First-principles data

HISS predicts that a Sb_N center in β-Si3N4 (3-fold Si-coordinated N site, mean distance 1.74 Å, total magnetic moment 0 μB for q = +2 and 1 μB for q = +1, metastable configuration for q = +2) (remark: it has rearranged away from the named sites; one charge is never the lowest (negative U); such values missed their lab check) has a vertical PL energy, conduction band electron captured by the defect at q = +2 of 2.97 eV, a vertical absorption energy for exciting an electron from the defect at charge +1 to the conduction band of 5.61 eV, a vertical emission energy for radiative capture of a hole by the defect in charge state +1 of 1.01 eV and an optical ionization energy (vertical) for hole detrapping from charge +2 of 3.65 eV.

PBEsol ΔSCF on r2SCAN+rVV10 geometries predicts that a C atom (in C5H9N2, which has no bond to the surface; bonded to 3 H and N; one of 2 alike) of reacted 1,3-dimethylimidazol-2-ylidene (turned into C5H9N2 (with H from the slab, with no bond to the surface)) on (101) surface of α-cristobalite SiO2 with a single-silanol density of 4.9 nm⁻² (surface coverage 0.61 nm⁻²) (remark: not checked against measurements; other products may be lower) has a core-level C 1s binding-energy shift (relative to C bonded to 3 H and N in gaseous IMe) of 0.62 eV.

RPBE//rev-vdW-DF2 gives O2 adsorbed on Rh(111) precovered with 9.9 O per nm² (1.01 nm² cell) (remark: the same calculation in rev-vdW-DF2 missed its lab check on clean surfaces; the layer rearranges into a higher form than its reference, and a lower one may exist; an adsorbed state may be short-lived; the search may have missed a lower arrangement of the layer) a shift in adsorption energy vs. the clean surface (positive if weaker) of 1.28 eV.

rev-vdW-DF2 gives the reaction Ru(cymene)(chd)(g) + (CH3)3CNH2(g) → Ru(s) + C6H6(g) + 13/2 C2H4(g) + HCN(g) (chd: 1,3-cyclohexadiene, cymene: p-cymene) (remark: this method missed its lab check, putting depositions too far uphill) an electronic energy of reaction of 6.40 eV, a ΔG at 200 °C with each gas at 1 bar of 0.61 eV, a ΔG at 300 °C with each gas at 1 bar of -0.46 eV and a ΔG at 400 °C with each gas at 1 bar of -1.52 eV.

r2SCAN ΔSCF on HSE06 geometries gives an O atom (bonded to 2 Si at 1.61 to 1.64 Å with an angle of 161°; 3.1 Å from the defect's centre; 0.7 Å into the amorphous SiO2 from the interface) at a Si dangling bond (backed by three Si, a centre of the Pb family) (charge 0; spin moment 1 μB; 0.8 Å into the Si from the interface) in a stack of nitrided SiO2 on Si(110) (remark: atoms' shifts narrowly missed their lab check; one small model of the interface; the mean of any spin-split line) a ΔBE (O 1s, same atom, with defect minus without) of -0.01 eV.

PBE0-D3(BJ)//ωB97X-D3(BJ) gives an intermediate of the gas-phase protolysis SiH3N(CH3)2 + HI → SiH3I + HN(CH3)2 (singlet, whose only reacting bonds are the old Si-N and the new H-N) (remark: not checked against measurements) a relative enthalpy ΔH at 298 K (isolated reactants taken as zero) of -46.9 kJ/mol.

a mean-field microkinetic model on optB88-vdW//rev-vdW-DF2 (worse than guessing on published processes) gives RhSi growth on the Si-terminated (011) surface of MnP-type RhSi (lattice parameters b < a < c) by thermal ALD with RhF6 first and SiH2I2 second (doses: 10 Pa for 2 s then 100 Pa for 10 s, with 5 s purges) (remark: this model missed its lab check; some by-products' volatility is assumed; saturation is unsure, as dense layers rebuild the surface; no growth of RhSi; that may be false, as this functional puts deposition too far uphill) a net number of Rh atoms deposited per unit area per cycle at 100 °C of 0.00 atoms/nm², a net number of Si atoms deposited per unit area per cycle at 100 °C of 0.00 atoms/nm², a net number of Rh atoms deposited per unit area per cycle at 200 °C of 0.00 atoms/nm² and a net number of Si atoms deposited per unit area per cycle at 200 °C of 0.00 atoms/nm².

transition-state theory on r2SCAN+rVV10 gives the reaction [C4H9S]* + MoCl5 → Cl* + [C4H9S]MoCl4 at a full inhibitor layer of butanethiol (bound by BuSH + OH* → C4H9S* + H2O; 4.1 per nm²), less one molecule per cell, on amorphous WO3 with an OH density of 4.1 nm⁻², as a model of native W oxide (A = 1.46 nm², P = 10 Pa) (remark: not checked against measurements; from a constrained structure, not a true saddle; one patch of a glass that a learned potential made; with estimated vibrations) a log₁₀ of the net reaction rate per surface site (s⁻¹) at 250 °C, side reactions ignored of -1.9, a log₁₀ of the net reaction rate per surface site (s⁻¹) at 400 °C, side reactions ignored of -1.5 and a log₁₀ of the net reaction rate per surface site (s⁻¹) at 550 °C, side reactions ignored of -1.3.

r2SCAN with semicore states predicts that a Zn atom (bonded to 4 O at 1.87 to 2.27 Å) in amorphous phase of In-Ga-Zn-O with 3:2:1 cation stoichiometry (pristine, quenched model 2) (remark: such values missed their lab check; a learned potential made the glass; the sign means little, as η is near 1) has a ⁶⁷Zn quadrupolar coupling constant C_Q of -36.1 MHz.

HSE06 on r2SCAN geometries gives Ge:Sn (Fd-3m, [Sn] = 3.4×10²⁰ cm⁻³, 0.781% of Ge sites) (periodic dopants in charge state q = 0, undoped lattice parameters from r2SCAN, w/o SOC, CB edge taken as Ec(L)) (remark: not checked against measurements) a doping-induced energy shift of the bottom level of the split CB edge manifold of -0.001 eV, a spectral weight of the lowest level of the split conduction band edge of 75 %, a conduction band edge shift ΔEc on doping (second-lowest split level) of 0.056 eV and a spectral weight of the second-lowest level formed by splitting of the conduction band edge Ec of 20 %.

r2SCAN+rVV10 predicts that polar orthorhombic (Pca21) ZrO2 with Co on 3.12% of the cation sites and compensating vacancies on 1.56% of the O sites (stress-free, one quasi-random Zr31CoO63 cell) has a volumetric mass density of 5.965 g/cm³ and an effective infrared-active mode frequency of 303 cm-1.

ωB97M-V without VV10//ωB97X-D3(BJ) predicts that gaseous PH2(SMe) (name: (methanethiolato)phosphine) (remark: not checked against measurements) has an α_iso (static, electronic) of 9.37 Å^3.

r2SCAN+rVV10 predicts that the reaction O-Hf(C5H5)(NMe2)2* + H2O → O-Hf(C5H5)(NMe2)(OH)* + HNMe2 (co-reactant's ligand exchange; following O-H* + HfCp(NMe2)3 → O-Hf(C5H5)(NMe2)2* + HNMe2; the grafted Hf is bonded to two O of the surface) on hydroxylated monoclinic-phase HfO2 (-111), OH site density 2.3 per nm² terminal plus 2.3 per nm² bridging (A = 1.31 nm² per surface cell) (remark: not checked against measurements; includes a rearrangement after desorption) has an E_des (product) of -0.98 eV.

r2SCAN+rVV10 predicts that the short-circuited TiN(111)/Pca2_1-Hf0.5Zr0.5O2(001)/TiN(111) heterostructure with each electrode terminated by its Ti plane (8 cation planes thick, ordered alloy, rock-salt TiN strained to fit the film, abrupt single-domain model, polarization counted from cubic fluorite, with Ti in place of all the outermost cations at its top interface, polarized toward the top interface, at the interface that the polarization points toward) (remark: not checked against measurements; the film became distorted at an interface; the film reconstructed here) has an areal density of O(film)–Ti(electrode) contacts of 22.7 per nm², a minimum O(film)–Ti(electrode) interatomic distance d_min of 2.04 angstrom, an average contact length d_avg from oxygen in the film to titanium in the electrode of 2.10 angstrom, an areal density of Ti(film)–Ti(electrode) contacts of 24.0 per nm², a closest-contact distance d_min from film-side Ti to electrode-side Ti of 2.71 angstrom and a d_avg for Ti_film–Ti_electrode contacts of 3.18 angstrom.

DFT-r2SCAN gives an In atom (bonded to 5 O; to 6 O without the defect; 2.53 Å from the defect) at an O vacancy holding two H (charge 0; as two H on metals; the missing O was bonded to 4 In; nearest metals In at 2.1 Å, In at 2.1 Å, In at 2.3 Å, In at 2.5 Å and In at 3.5 Å) in amorphous In-Zn oxide (In:Zn = 1:1) (remark: not checked against measurements; a learned potential made the glass; includes a lasting rearrangement of the glass; with the core hole its sign may differ) an initial-state In 1s core-level shift (CLS) from the mean In binding energy in the defect-free film of 0.04 eV and an initial-state In 1s core-level binding energy shift relative to the same atom in the defect-free structure of 0.31 eV.

HSE06 on r2SCAN geometries predicts that an O atom (neighbours Zn at 1.85 Å (which has 4 O), Zn at 1.98 Å (4 O), Zn at 2.00 Å (4 O), In at 2.26 Å (6 O); 2.45 Å from the defect) at interstitial H (charge 0; as H on metal; nearest metals Zn at 1.8 Å, Zn at 2.4 Å, Ga at 2.4 Å, In at 2.5 Å and In at 2.9 Å) in am-InGaZnO4 (remark: a learned potential made the glass; this form is never the stable one in HSE06) has a l = 0 component of the spin population in the atom's PAW augmentation sphere of 0.004 electrons and a p spin population ρp inside the atom's PAW sphere of 0.077 electrons.

LAK on r2SCAN geometries gives InGaZnO4 (R3m) with Al on 4% of the Zn sites (4.9×10²⁰ cm⁻³) (crystal with Ga and Zn in separate layers, periodic array of neutral dopants, at the undoped r2SCAN lattice, no spin-orbit coupling) (remark: not checked against measurements) a Fermi level position with respect to the conduction band edge (EF − Ec) of 0.759 eV.

rev-vdW-DF2 gives a 5-atom Cu cluster on the bare, p(2×2)-reconstructed Si(100) surface with buckled dimers (minimum-energy configuration found, non-reacted with the surface) (remark: the same calculation in r2SCAN+rVV10 missed its lab check; rests on an intact structure that is metastable against reacting with the surface) a binding energy per atom relative to isolated adatoms (positive = bound) of 0.28 eV, an energy per atom relative to the bulk metal of 0.44 eV, an average binding energy per atom of the supported cluster, free-atom reference (positive = bound) of 3.16 eV and an energy required to break up into separate 3- and 2-atom clusters on the surface of 0.44 eV.

DFT-HSE06 gives Ga-doped monoclinic HfO2 (P21/c) with Ga on 18.8% of cation sites and charge-compensating vacancies on 4.69% of O sites (fully relaxed Hf26Ga6O61 supercell, one special quasi-random structure) a tr(ε^S)/3 (static, relative) of 16.3, an ε_min^S (static, smallest principal value) of 14.8, an intermediate principal value of the clamped static dielectric tensor of 16.8 and an ε_max^S (static, largest principal value) of 17.4.

ωB97M-V//ωB97X-D3(BJ) gives the gas-phase dissociative electron attachment e⁻ + SiH2(OMe)2 → SiH(OMe)2 + H⁻ (remark: not checked against measurements) a thermochemical threshold at 0 K of 3.29 eV.

rev-vdW-DF2//r2SCAN+rVV10 gives the reaction [C4H9S]* + Ru(EtCp)2 → EtCp* + [C4H9S]Ru(EtCp) (Ru(EtCp)2 = bis(ethylcyclopentadienyl)ruthenium) at a full inhibitor layer of butanethiol (bound by BuSH + OH* → C4H9S* + H2O; 2.7 per nm²), less one molecule per cell, on amorphous TiO2 with 4.1 OH/nm² (A = 1.46 nm² per cell) (remark: not checked against measurements; one patch of a glass that a learned potential made) an overall energy change of reaction from isolated reactants to isolated products of 1.45 eV.

DD-PBE0 predicts that F_O in amorphous In-Ga-Zn-O (In:Ga:Zn = 2:1:2) (O site, defect-free cell: d(O–Ga) = 1.94 Å, d(O–Zn) = 1.98, 1.99 Å, d(O–In) = 2.22 Å) (remark: a learned potential made the glass; not checked against measurements; one site in one model) has a reaction energy for filling the oxygen vacancy with ½F2 (charge state 0 → +1, Fermi level at the CBM, negative if favorable) of -4.60 eV and a reaction energy for filling the oxygen vacancy with ½F2 (charge state +2 → +1, Fermi level at the CBM, negative if favorable) of -5.45 eV.

HSE06 on r2SCAN geometries gives the intrinsic stacking fault on (111) in a random zinc-blende Cd0.25Zn0.75Te alloy (without segregation) (remark: the same calculation in r2SCAN missed its lab check) a specific fault energy of 15.0 mJ/m².

DFT-r2SCAN gives an O atom (bonded to 1 In and 3 Zn; 2.99 Å from the defect) at an O vacancy (charge 0; the missing O was bonded to 4 Zn; nearest metals Zn at 1.5 Å, Zn at 1.8 Å, Zn at 1.9 Å, Zn at 3.2 Å and Zn at 3.3 Å) in amorphous phase of In-Ga-Zn-O with 1:1:4 cation stoichiometry (remark: such values missed their lab check; a learned potential made the glass) a nuclear quadrupole coupling constant C_Q of ¹⁷O of 4.00 MHz and a ηQ of 0.32.

rev-vdW-DF2 predicts that the ScSi(010) slab with one Cl atom substituted at the Si site 2.1 Å below its Sc-terminated surface (axes c < a < b) (remark: this method missed its lab check on pure metals; run without spin, though it may be magnetic) has a substitutional formation energy E_f (μ_Cl from gaseous HCl minus 1/2 H2, μ_Si from bulk solid Si) of 0.60 eV.

HSE06 on r2SCAN geometries predicts that an O atom (bonded to 1 Ga and 2 Zn; to 1 Ga and 3 Zn without the defect; 2.94 Å from the defect) at an O vacancy (charge 0; the missing O was bonded to 2 Ga and 2 Zn; nearest metals Zn at 1.6 Å, Ga at 1.6 Å, Zn at 2.2 Å, Ga at 2.3 Å and Ga at 3.2 Å) in amorphous GaZnO_x (Ga/Zn = 5/1) (remark: such values missed their lab check; a learned potential made the glass) has a nuclear quadrupole coupling constant C_Q of ¹⁷O of 4.43 MHz.

r2SCAN+rVV10//rev-vdW-DF2 gives the reaction MoCl2* → MoCl* + Cl* on Mo/N-terminated β-Mo2N(001) (remark: the same calculation in rev-vdW-DF2 missed its lab check) an ETS − EIS, with the adsorbed reactant as initial state of 0.57 eV.

DFT-r2SCAN predicts that interstitial H in monoclinic ZrO2 (P21/c) (in the lowest form on its migration path) (remark: a rival form or path lies close; not checked against measurements) has a defect relaxation volume in charge state +1 at EF = E_VBM of -0.5 Å^3 and a relaxation volume at charge +1, Fermi level at the bottom of the conduction band of -0.4 Å^3.

HISS predicts that V_O with 2 added H near the a-HfO2/a-InGaZn4O7 interface (depth in a-HfO2 = 1.0 Å, relative to interface 1) (remark: one site in one model; a metastable level in HSE06; the same calculation in HSE06 missed its lab check) has a +1/0 trap level above the valence band edge of amorphous InGaZn4O7 of 1.71 eV.

rev-vdW-DF2 gives ScHBr2 adsorbed on the Al/Sc-terminated Al3Sc(111) surface an adsorbate net charge from Bader charge analysis of -0.74 e, a ΔΦ upon adsorption (1 adsorbate per 1.16 nm²) of 0.06 eV and a maximum harmonic vibrational wavenumber of the adsorbate of 1078 cm-1.

RPBE on rescaled r2SCAN geometries gives a freestanding 0.73 nm thick membrane with (010) surface orientation, made of orthorhombic TiSi (Pnma) (4 monolayers) (remark: this method missed its lab check on elements' work functions) a work function Φ of 3.82 eV.

ωB97M-V//ωB97X-D3(BJ) gives the gas-phase dissociation SnCl3(StBu)⁻ → SnCl2(StBu) + Cl⁻ (remark: not checked against measurements) an energy of dissociation at 0 K of 2.07 eV.